Computed values

Cd₇S₃SeTe₃ (R3m, #160), neutral vacant Te site (Vac_Te) (site 1 of 3), 42-atom cell, from the pure elements by DFT-PBEsol → defect formation energy 1.95 eV
KBiSSe (R3m, #160), neutral antisite S on the Se sublattice (S_Se), 28-atom cell, from the pure elements by DFT-r2SCAN → defect formation energy -0.03 eV
ZrTaIr₂ (P4/mmm, #123), neutral antisite Zr on the Ta sublattice (Zr_Ta), 32-atom cell, from the pure elements by PET-OMAD-S (machine-learned potential) → defect formation energy -0.20 eV
CaTlTeI (R3m, #160), neutral vacant Ca site (Vac_Ca), 28-atom cell, from the pure elements by rVV10 (remark: doubtful) → defect formation energy 4.94 eV
InGa₂As₃ (Pmm2, #25), neutral vacant Ga site (Vac_Ga) (site 2 of 3), 24-atom cell, from the pure elements by MACE-MPA-0 (machine-learned potential) → defect formation energy 2.27 eV
La₂Pt₄ZnGa₃ (P4̄m2, #115), neutral vacant Pt site (Vac_Pt) (site 3 of 3), 30-atom cell, from the pure elements by DFT-HSE06 (remark: doubtful: it includes the strain energy of another functional's geometry) → defect formation energy 2.38 eV
Hf₃GeO₈ (P2/m, #10), neutral interstitial H atom (Hᵢ), 24-atom cell, from the pure elements by r²SCAN+rVV10 (remark: doubtful: it includes the strain energy of another functional's geometry) → defect formation energy 1.52 eV
In₇As₂Sb₅ (P1, #1), neutral antisite As on the Sb sublattice (As_Sb) (site 3 of 5), 42-atom cell, from the pure elements by DFT-HSE06 (remark: doubtful: it includes the strain energy of another functional's geometry) → defect formation energy -0.10 eV
TiCo2NiSi2 (Pmn21), neutral Ni-on-Ti antisite, 24-atom cell, from the pure elements by DFT-r2SCAN → defect formation energy 1.27 eV
BaAu2Ga2 (I4/mmm), neutral H interstitial, 25-atom cell, from the pure elements by DFT-HSE06 (remark: doubtful: it includes the strain energy of another functional's geometry) → defect formation energy -0.01 eV
CdHg₃Zn₂Te₆ (Pm, #6), neutral Hg interstitial (Hgᵢ), 24-atom cell, from the pure elements by DFT-r2SCAN → defect formation energy 1.87 eV
InAlS₃ (C2/m, #12), neutral Al interstitial (Alᵢ), 30-atom cell, from the pure elements by mBEEF (remark: doubtful: it includes the strain energy of another functional's geometry) → defect formation energy -0.97 eV
RhAl₅ (I4/mcm, #140), neutral vacant Al site (Vac_Al) (9-fold site), 48-atom cell, Al-rich by r²SCAN+SOC → defect formation energy 1.45 eV
GaPOS₃ (P1, #1), neutral vacant O site (Vac_O), 36-atom cell, from the pure elements by SevenNet-0 (machine-learned potential) → defect formation energy 3.44 eV
Sc₁₀As₃Se₃ (P6̄2m, #189), neutral vacant Se site (Vac_Se), 32-atom cell, from the pure elements by DFT (LDA) (remark: doubtful: it includes the strain energy of another functional's geometry) → defect formation energy 4.79 eV
Ta5W3 (P4/mmm), neutral W-on-Ta antisite (site 2 of 3), 32-atom cell, Ta-rich by DFT-r2SCAN → defect formation energy 0.10 eV
Ca5Cu2Cd (I4/mcm), neutral Cd vacancy, 32-atom cell, from the pure elements by SevenNet-0 (machine-learned potential) → defect formation energy 0.97 eV
ordered Mg₀.₅Cd₀.₅Se₀.₂₅Te₀.₇₅ (R3m, #160), neutral vacant Te site (Vac_Te) (site 3 of 3), 32-atom cell, from the pure elements by DFT-PBEsol → defect formation energy 2.66 eV
Pd6Au5In (Immm), neutral Pd vacancy (next to 6 Au, 2 In and 4 Pd), 36-atom cell, from the pure elements by SevenNet-0 (machine-learned potential) → defect formation energy 0.81 eV
MoRh₂Zn (P4/mmm, #123), neutral antisite Rh on the Zn sublattice (Rh_Zn), 32-atom cell, from the pure elements by DFT-PBEsol → defect formation energy 1.69 eV
MgSn₃Zn₂O₆ (Cm, #8), neutral interstitial Cu atom (Cuᵢ), 24-atom cell, from the pure elements by r²SCAN+rVV10 (remark: doubtful: a label or description may not fit the structure that was computed) → defect formation energy 2.66 eV
ordered Sr₀.₂₅Ca₀.₇₅Mg (P4/mmm, #123), neutral vacant Ca site (Vac_Ca) (site 1 of 3), 32-atom cell, from the pure elements by DFT-r2SCAN → defect formation energy 1.68 eV
NbWCr₂ (P4/mmm, #123), neutral vacant Cr site (Vac_Cr), 32-atom cell, from the pure elements by DFT-r2SCAN → defect formation energy 2.41 eV
Ca₇In₃O₂ (Cmmm, #65), neutral vacant O site (Vac_O), 24-atom cell, from the pure elements by DFT (LDA) (remark: doubtful: it includes the strain energy of another functional's geometry) → defect formation energy 7.19 eV